{"compound": "Nb3W", "space_group": "P4/mmm", "system": "-0.8% biaxial strain in the (100) plane", "method": "DFT-PBEsol", "lattice parameter c [Å]": 3.211, "density [g/cm3]": 11.39, "⟨dNN⟩ [Å]": 2.780, "shortest center-to-vertex distance in the W coordination polyhedron [Å]": 2.780, "longest W–neighbour distance in the first coordination sphere [Å]": 2.817, "strain perpendicular to the (100) plane [%]": 1.167}